DFT results

With r²SCAN, we obtain for an In atom (with a share of the trapped electrons; neighbours O at 2.12, 2.18, 2.38 and 2.42 Å; nearest metal Ga at 2.64 Å; 2.2 Å from the defect) at an O vacancy holding one H (charge -1; as H on metal; the missing O was bonded to 1 In and 3 Ga; nearest metals Ga at 1.8 Å, Ga at 2.2 Å, In at 2.2 Å, Ga at 2.4 Å and Ga at 3.0 Å) in a-InGaZnO (In:Ga:Zn = 1:3:2) (remark: a learned potential made the glass; metals trap two of the electrons, and in HSE06 such forms are almost never as stable as charge +1; includes a lasting rearrangement of the glass) a s-electron gain inside the atomic sphere vs. the same atom with no defect of 0.15.
With rev-vdW-DF2//r2SCAN+rVV10, we obtain for the reaction Li* + F* + Si(CH3)3(OCH3)(g) → Li vacancy + Li(OCH3)(g) + SiF(CH3)3(g) at a top Li atom (originally bonded to 5 F) on (100) surface of LiF (1.18 nm² cell) (remark: r2SCAN+rVV10 missed its lab check on which materials etch) a ΔE_rxn per atom removed (overall reaction) of 3.99 eV.
Calculations on orthorhombic Hg₂Sr in No. 74 (r2SCAN structure, axes a < b < c) with LAK yield a mean Fermi velocity v_F of 6.45 ×10⁵ m/s.
Calculations on the reaction [C5H8N2]H* + RuO4 → [C5H8N2]ORuO2(OH)* at a full inhibitor layer of 1,3-dimethylimidazol-2-ylidene (bound by IMe + H* → C5H9N2*; 0.7 per nm²) on amorphous SiO₂ surface with an OH density of 4.1 nm⁻² (1.45 nm² cell, gas at 10 Pa) with transition-state theory on HSE06-D3(BJ)//r2SCAN+rVV10 (remark: not checked against measurements; one patch of a glass that a learned potential made; the slab has a lower form; with estimated vibrations) yield an Arrhenius activation energy of the surface reaction starting from the adsorbed state at 250 °C of 0.97 eV, a log10 of the first-order rate constant for reaction of the adsorbed species, in s⁻¹, at 250 °C of 2.3, a log10(k_−1/s⁻¹) for the reverse step at 250 °C of -15.9 and a log10 of the reaction probability per surface collision at 250 °C of -8.3.
With HSE06-D3(BJ)//r2SCAN+rVV10, we obtain for the reaction Hf(NMe2)4 → HfC8H24N4(H)* (in which the surface's O-H bond parts, with what it took from the surface in brackets; Hf(NMe2)4 = tetrakis(dimethylamido)hafnium) at a full inhibitor layer of chlorotrimethylsilane (bound by SiMe3Cl + H* → SiC3H9* + HCl; 2.5 per nm²), less one molecule per cell, on amorphous HfO₂ surface with an OH density of 6.7 nm⁻² (1.19 nm² cell) (remark: not checked against measurements; one patch of a glass that a learned potential made) an apparent activation energy relative to the separated reactants of -0.99 eV, a barrier height measured from the adsorbed state of 0.30 eV and a ΔE_TS = E_TS(with inhibitor) − E_TS(without inhibitor), best site on each surface of 1.49 eV.
With r2SCAN+rVV10, we obtain for Ru cluster with 5 atoms on Pt(111) (lowest form found, unreacted with the surface) (remark: this method missed its lab check; the program warned about an electronic state) an excess energy per atom relative to the bulk metal of 1.34 eV, an E_b = (E_slab + n E_atom − E_cluster/slab)/n of 5.33 eV and an E_frag (3 + 2 atoms, fragments adsorbed) of 1.31 eV.
Calculations on *BH₂Br → *BH₂ + *Br over Mo(110) with harmonic transition-state theory on rev-vdW-DF2 (remark: this method missed its lab check on barriers; the saddle is mainly another motion than the bond's breaking) yield a log10 of the forward rate coefficient in s⁻¹ at 200 °C of 12.1, a log10 of the forward rate coefficient in s⁻¹ at 300 °C of 12.1, a log10 of the forward rate coefficient in s⁻¹ at 400 °C of 12.2, a log10 of the reverse reaction rate per site in s⁻¹ at unit coverages and 300 °C of 2.4 and a log10 of the fraction of gas-phase collisions with the surface that lead to reaction at 300 °C of 0.0.
With harmonic transition-state theory on optB88-vdW//rev-vdW-DF2, we obtain for the reaction Ti(CH2)(CH3)Cp2* → Ti(CH3)Cp2* + CH2* on Al-terminated Al3Ti(110) (remark: the same calculation in rev-vdW-DF2 missed its lab check on barriers; no saddle was found on the path) a log10 of the forward rate coefficient in s⁻¹ at 200 °C of 9.6, a log10 of the forward rate coefficient in s⁻¹ at 300 °C of 10.6, a log10 of the forward rate coefficient in s⁻¹ at 400 °C of 11.4 and a log10 of the reverse reaction rate per site in s⁻¹ at unit coverages and 300 °C of 10.4.